Computed values

Pb2CuWO6 in C2/m; r²SCAN; maximum local spin moment 0.704 μ_B
C14H12O8S4 in P-1, (001) plane strained biaxially by -1%; r2SCAN+D3(BJ); computed Eg (direct) 0.875 eV
Si in Ia-3, +3.6% uniaxial strain along [001], other dimensions held; DFT-LDA; elastic strain energy 13.06 meV/atom; uniaxial normal stress (compression negative) 6.499 GPa
BiCrCl6 in C2; rVV10; formation energy per atom -1.24 eV atom⁻¹